Calculated properties

Compound	Symmetry	System	Functional	Remark	Result
zinc-blende SiGe	F-43m	interstitial vanadium (V, which isn't a vacancy), an ordered alloy, charge +2, spin 3/2, about Td symmetry, nucleus: Ge with 4 Si at 2.39 to 2.40 Å, 4.91 Å from the atom with the most spin, mean of 4 alike	r2SCAN on HSE06 geometries	-	net spin on the atom (in its Voronoi cell) 0.018 electrons
amorphous mixed oxide of indium, gallium and zinc in the atomic proportions 1:3:2	-	Zn atom (bonded to 4 O; 3.65 Å from the defect) at an O vacancy (charge +2; the missing O was bonded to 3 Ga; nearest metals Ga at 1.9 Å, Ga at 2.1 Å, Ga at 2.4 Å, Ga at 3.3 Å and Ga at 3.3 Å)	HSE06 on r2SCAN geometries	such values missed their lab check; a learned potential made the glass; includes a lasting rearrangement of the glass	quadrupole coupling C_Q of ⁶⁷Zn 20.0 MHz
initially bare amorphous InGaZnO4, then modified (O replaced by 2 F: 3.4 per nm²)	-	recoil ejection of ZnF from the surface, kick along the outward normal to the group ZnF as a whole with ligands that it shared with its neighbours, which has 2 Zn-O, 2 Zn-F and 1 F-Ga bonds to the surface and whose Zn lies 1.20 Å below the highest atom, 1.16 nm² cell at 0 K	r²SCAN	not checked against measurements; a learned potential made the glass	frozen-atom removal energy (to take neutral ZnF far away with every atom frozen) 8.74 eV
m-HfO₂	-	pair made of H in an interstitial position and a Sc-for-Hf substitution, charge -1, spin 1/2, about C1 symmetry, nucleus: Hf with 7 O at 2.04 to 2.24 Å, 3.38 Å from the atom with the most spin	HSE	hardly checked against measurements for such a metal; this charge is never the stable one; the orbital term is left out, and may be large; the isotropic part lacks core polarization	principal ¹⁷⁷Hf hyperfine value (smallest in size) 21.9 MHz; principal ¹⁷⁷Hf hyperfine value (middle in size) 24.7 MHz; principal ¹⁷⁷Hf hyperfine value (largest in size) 24.8 MHz
Al2Sc	Fd-3m	antisite disorder, long-range order parameter 0.01, where 1 is ordered and 0 random, atoms at rest, averaged over directions	LDA + Kubo-Greenwood on PBEsol geometries	not checked against measurements; the lattice partly rebuilt itself on relaxing; a cell changed shape, which a film might not allow	residual resistivity 136 μΩ cm
bare anatase TiO2(001)	-	etch step CH3F(g) → CH3 (on 1 O) + F (on 1 Ti), with the surface's Ti-O parted (CH3F breaking its C-F bond), 1.28 nm² cell	ωB97M-V//r2SCAN+rVV10	not checked against measurements; a higher saddle may lie on the way; the saddle covers only a later part of the step; the saddle covers only part of the step; the surface is metastable, as it has a lower form	reverse barrier 3.17 eV
amorphous Si3N4 with 4.3 NH2 and 4.3 NH per nm²	-	etch step (*N)2(*NH)Si(OH) + H2O(g) → (*N)(*NH)Si(OH)2 + *NH (H2O breaking the Si-N back bond (to *N)), at the Si that starts bonded to O at 1.64, N at 1.71, N at 1.79 and N at 1.86 Å, whose 1.86 Å bond breaks, 1.16 nm² cell	transition-state theory on r2SCAN+rVV10	this method missed its lab check on barriers; a higher saddle may lie on the way; its edge-sharing tetrahedra may be unusually reactive; one patch of a glass that a learned potential made; one site of one small amorphous model; the surface is metastable, as it has a lower form	log10 of the rate of crossing the barrier in s⁻¹ (from the gas at 1 Torr, per free site, 250 °C) -6.4; log10 of the rate of crossing the barrier in s⁻¹ (from the gas at 1 Torr, per free site, 600 °C) -3.1; log10 of the rate constant of crossing the barrier in s⁻¹ (from the adsorbed state, 25 °C) -14.2; log10 of the rate constant of crossing the barrier in s⁻¹ (from the adsorbed state, 250 °C) -3.0; log10 of the rate constant of crossing the barrier in s⁻¹ (from the adsorbed state, 600 °C) 3.0
antipolar orthorhombic ZrO₂ (Pbca) with 6.25% of the cations replaced by Al and 3.12% of the anions by H	-	stress-free, one quasi-random Zr30Al2O62H2 cell	r2SCAN+rVV10	-	mean Bader charge of Al 2.60 e; mean Bader charge of Zr 2.68 e; mean Bader charge of H -0.62 e; mean Bader charge of O -1.36 e